Q: What does DFT (PBE) give for monoclinic Ga3Sn in Cm, monoclinic?
A: The average DOS within approximately ±0.2 eV of the Fermi level is 0.285 states/eV per atom and the Fermi velocity averaged over the Fermi surface is 9.607 10⁵ m/s.

Task: estimate the DFT (PBEsol) result for CuNiSeTe in R3m.
Answer: average DOS within approximately ±0.2 eV of the Fermi level 0.611 states/eV per atom and Fermi velocity averaged over the Fermi surface 5.525 10⁵ m/s

Q: What does vdW-DF-C09 give for the (11-20) surface of PtTe in R-3m (7.9 Å film)?
A: The average DOS within approximately ±0.2 eV of the Fermi level is 0.483 states/eV per atom.

Q: What does DFT (PBEsol) give for the (010) surface of C54 TiSi2 in Fddd (4.1 Å film)?
A: The average DOS within approximately ±0.2 eV of the Fermi level is 0.770 states/eV per atom.

Q: What does DFT (PBEsol) give for B20 NiSi in P213, cubic?
A: The average DOS within approximately ±0.2 eV of the Fermi level is 0.336 states/eV per atom.

Task: estimate the DFT (PBE) result for pyrite PdSe2 (010) (film thickness 6.3 Å) (remark: doubtful).
Answer: average DOS within approximately ±0.2 eV of the Fermi level 0.255 states/eV per atom

Q: What does r2SCAN+rVV10 give for cubic Fe (001) in Fm-3m, cubic (film thickness 18.7 Å) (remark: doubtful)?
A: The average DOS within approximately ±0.2 eV of the Fermi level is 1.814 states/eV per atom.

Q: What does r2SCAN+SOC give for monoclinic MoAg (010) in P21/m, monoclinic (film thickness 12.3 Å)?
A: The average DOS within approximately ±0.2 eV of the Fermi level is 0.676 states/eV per atom.